DFT results

Q: What does PBEsol give for K2 Te3 (No. 62)?
A: The longest distance from K to its first shell of neighbours is 3.881 Å.

Task: estimate the PBE result for Ag8 K1 Lu1 Sb4 (No. 12) (under 3 GPa).
Answer: longest distance from K to its first shell of neighbours 3.873 Å and change in volume -5.065 %

Q: What does LDA give for H4 K1 N2 Rb1 (No. 6) (uniaxial strain ∥ [100]: +0.75%)?
A: The longest distance from K to its first shell of neighbours is 3.030 Å and the mean transverse strain is -0.228 %.

Task: estimate the PBEsol result for Co1 K2 O4 Ti1 (No. 25).
Answer: longest distance from K to its first shell of neighbours 3.108 Å

Task: estimate the r2SCAN result for KBiRu2O6 (Imm2).
Answer: longest distance from K to its first shell of neighbours 2.640 Å

Q: What does PBEsol give for As2 Ge1 K2 (No. 72)?
A: The longest distance from K to its first shell of neighbours is 3.549 Å.

Q: What does PBE give for K4 O5 Sb2 (No. 38) (uniaxial strain ∥ [001]: -3.6%)?
A: The longest distance from K to its first shell of neighbours is 2.920 Å and the mean transverse strain is 0.710 %.

Q: What does r2SCAN give for KBSi2O6 (P212121) (+3% uniaxial strain along [001])?
A: The longest distance from K to its first shell of neighbours is 2.709 Å and the mean transverse strain is -0.496 %.

Task: estimate the PBEsol result for K1 Li1 O6 Ta2 (No. 5) (+1% (010) biaxial strain).
Answer: longest distance from K to its first shell of neighbours 3.263 Å and strain normal to the (010) plane -0.672 %

Q: What does PBEsol give for Bi1 F12 K2 Sb1 (No. 65) (uniaxial strain ∥ [100]: +3%)?
A: The longest distance from K to its first shell of neighbours is 2.688 Å.

Task: estimate the r2SCAN result for K2 Se5 Sn2 (No. 15) (under 4.5 GPa).
Answer: longest distance from K to its first shell of neighbours 4.045 Å and change in volume -13.18 %

Task: estimate the LDA result for As2 K2 Ni1 (No. 63) (+2.4% (100) biaxial strain).
Answer: longest distance from K to its first shell of neighbours 4.048 Å and strain normal to the (100) plane -1.354 %

Task: estimate the PBE result for Au6 K1 Rb1 S4 (No. 8) (uniaxial strain ∥ [001]: -0.75%).
Answer: longest distance from K to its first shell of neighbours 4.029 Å and mean transverse strain 0.321 %

Task: estimate the PBEsol result for In1 K1 P2 S7 (No. 5).
Answer: longest distance from K to its first shell of neighbours 3.524 Å

Task: estimate the PBEsol result for KNa2Cl3 (Immm) (+2% uniaxial strain along [100]).
Answer: longest distance from K to its first shell of neighbours 3.047 Å and mean transverse strain -0.567 %

Task: estimate the PBE result for Co1 K1 O2 (No. 82) (+1.5% (001) biaxial strain) (remark: doubtful).
Answer: longest distance from K to its first shell of neighbours 2.816 Å